When Ca substituting for Na in NaLi2CrO4 (space group I-42m) (1 in 4) is calculated with DFT (r2SCAN), the calculated widest gap in the density of states around EF is 2.192 eV and the calculated energy gap between occupied and unoccupied states is 0.000 eV.
We ran DFT (PBEsol) on Se on the At site (Se_At) in Fr2ThAt6 (space group Fm-3m) (on 1 of 24 sublattice sites) and found that its substitutional energy is 1.6 eV.
We ran DFT (PBEsol) on a neutral missing Ga atom (V_Ga) in SrGa2Al6 (space group P4/mmm) (36-atom simulation cell) (remark: doubtful) and found that its near-Fermi-level density of states (DOS, window half-width ≈ 0.4 eV) is 0.398 states/eV per atom.
When a neutral V-on-Pd antisite (next to 8 Pd, 3 Pt and 1 V) in VPt2Pd6 (space group Fmmm) (27-atom cell) is calculated with DFT (PBEsol), the near-Fermi-level density of states (DOS, window half-width ≈ 0.4 eV) is 0.991 states/eV per atom.
When Ca on the Zr site (Ca_Zr) in polar orthorhombic zirconium oxide (25% Ca-doped) is calculated with PBEsol+SOC, the net spin magnetisation per cell is 2 Bohr magnetons, the largest local spin magnetic moment μ_spin is 0.498 Bohr magnetons and the maximum absolute local orbital moment is 0.005 Bohr magnetons.
When a sheet of Zr2SSe2Te (space group Cm) (2 layers) is calculated with r²SCAN+D3(BJ) (remark: doubtful), the valence band maximum below the vacuum level is 5.3 eV.
We ran DFT (r2SCAN) on Sn2SiGe5C2 (space group Cm) and found that its near-Fermi-level density of states (DOS, window half-width ≈ 0.4 eV) is 0.123 states/eV per atom and its energy of mixing ΔE_mix (reference states: SnSi3C and SnGe3C, both in space group Cm) is 17.98 meV/atom.
We ran hybrid DFT (HSE06) on the (100) facet of Cs2Rb2OAt2 (space group I4/mmm) (film thickness 14.2 Å) and found that its average nearest-neighbour interatomic distance is 3.092 Å, its slab thickness between the outermost nuclei is 11.63 Å and its closest atom–atom distance is 2.699 Å.
We ran EAM (force field) on Fe2Pd6Au (space group Fmmm) and found that its mean atomic volume is 14 A^3/atom.
When the (100) surface of LaFeCN (space group P4/nmm) (5.4 Å film) is calculated with hybrid DFT (HSE06), the near-Fermi-level density of states (DOS, window half-width ≈ 0.2 eV) is 0.153 states/eV per atom, the spin polarization ratio near the Fermi energy is 61.59 % and the largest local spin magnetic moment μ_spin is 2.847 Bohr magnetons.
We ran hybrid DFT (HSE06) on the neutral O self-interstitial (O_i) in MgCd2Zn4O7 (space group Cm) (42-atom simulation cell) and found that its calculated widest gap in the density of states around EF is 2.457 eV and its calculated energy gap between occupied and unoccupied states is 2.457 eV.
We ran hybrid DFT (HSE06) on a neutral missing Ir atom (V_Ir) in Ba2IrPtGe (space group P4/nmm) (supercell size: 30 atoms, reference: pure elements) (remark: doubtful: it includes the strain energy of another functional's geometry) and found that its formation energy E_f is 1.5 eV.
When Mn8Co (space group I4/mmm) is calculated with DFT (PBEsol) (remark: not the ground state; doubtful), the mean atomic volume is 10 A^3/atom.
We ran DFT (r2SCAN) on a neutral Ag vacancy (7-fold site) in Sr7Pd2Ag2 (space group Imm2) (33-atom cell) and found that its average outward movement of the atoms coordinating the defect site is 0.034 Å and its maximum host-atom displacement is 0.083 Å.
We ran mBJ on Au on the Mg site (Au_Mg) in B8 magnesium telluride (on 1 of 24 sublattice sites) and found that its calculated widest gap in the density of states around EF is 1.160 eV and its calculated energy gap between occupied and unoccupied states is 0.000 eV. In experiments on undoped MgTe (phase not stated), the band gap is 3.5 eV (approximate).
We ran DFT (PBEsol) on the (11-20) facet of AuSn2Bi (space group R3m) (film thickness 8.5 Å) (remark: doubtful) and found that its near-Fermi-level density of states (DOS, window half-width ≈ 0.2 eV) is 0.629 states/eV per atom.
We ran BEEF-vdW on Sc on the Zn site (Sc_Zn) in zinc-blende ZnS (on 1 of 27 sublattice sites) (remark: doubtful: it includes the strain energy of another functional's geometry) and found that its substitutional energy is -0.7 eV.
We ran DFT-LDA on the (010) facet of Ti2N2O (space group Cmc2_1) (film thickness 12.0 Å) and found that its valence band maximum below the vacuum level is 5.0 eV.
When the (110) facet of Ba5Ga (space group P4/mmm) (film thickness 5.8 Å) is calculated with DFT (PBEsol), the surface energy per unit area is 0.4 J m⁻².
We ran rVV10 on Sb on the S site (Sb_S) in sulfuric anhydride (space group P2_1/c) (12.5% Sb-doped) and found that its net spin magnetisation per cell is 1 Bohr magnetons and its largest local spin magnetic moment μ_spin is 0.465 Bohr magnetons.
We ran PBEsol+DMFT on a neutral Al-on-Mn antisite in CaMn4Al8 (space group I4/mmm) (26-atom cell) (remark: not the ground state) and found that its max. long-lived d moment (PM state) is 1.269 Bohr magnetons and its max. instantaneous d moment is 2.281 Bohr magnetons.
We ran PET-OMat-S (machine-learned potential) on a neutral Yb vacancy in YbB2 (space group P6/mmm) (54-atom cell, B-rich) and found that its formation energy E_f is 2.6 eV.
We ran OFR2 on Au on the Cr site (Au_Cr) in A15 Cr3Ge (on 1 of 24 sublattice sites) and found that its near-Fermi-level density of states (DOS, window half-width ≈ 0.4 eV) is 0.857 states/eV per atom.
When the (010) facet of SrLaGa2 (space group P2_1/m) (film thickness 10.8 Å) is calculated with HSE12s (remark: doubtful: it includes the strain energy of another functional's geometry), the surface energy per unit area is 0.9 J m⁻².
We ran SOGGA on the (100) facet of MnGaAl2 (space group I4/mmm) (film thickness 3.7 Å) and found that its E_vac − EF is 4.0 eV.
When the (101) facet of Ta2Ge (space group I4/mcm) (film thickness 10.0 Å) is calculated with DFT (r2SCAN), the calculated Eg is 0.0 eV. Measurements on bulk Ta2Ge (phase not stated) find a band gap of 0 eV (a metal, no gap).
When a neutral Pt vacancy in ScHfPtPd (space group F-43m) (32-atom cell) is calculated with r²SCAN+SOC, the near-Fermi-level density of states (DOS, window half-width ≈ 0.4 eV) is 0.776 states/eV per atom.
We ran hybrid DFT (HSE06) on In2AlTe4 (space group I-42m) and found that its near-Fermi-level density of states (DOS, window half-width ≈ 0.2 eV) is 0.285 states/eV per atom.
When neutral antisite Ga on the Cr sublattice (Ga_Cr) in Cr2FeGaN (space group P4/mmm) (30-atom simulation cell) is calculated with DFT (r2SCAN) (remark: doubtful: the cell may not be fully relaxed), the near-Fermi-level density of states (DOS, window half-width ≈ 0.4 eV) is 0.675 states/eV per atom and the spin polarization ratio near the Fermi energy is -1.85 %.
When the (110) facet of AgAsO3 (space group C2/m) (film thickness 4.1 Å) is calculated with HISS, the EA is 3.8 eV.
We ran PBEsol+DMFT on Cu2PtNiAl4 (space group P4/mmm) and found that its max. long-lived d moment (PM state) is 0.015 Bohr magnetons, its max. instantaneous d moment is 0.913 Bohr magnetons and its quasiparticle mass enhancement is 1.032.
When Nb on the Zr site (Nb_Zr) in Zr2TiIr2In3 (space group Amm2) (on 1 of 6 sublattice sites) is calculated with vdW-DF3-opt2, the near-Fermi-level density of states (DOS, window half-width ≈ 0.4 eV) is 0.541 states/eV per atom.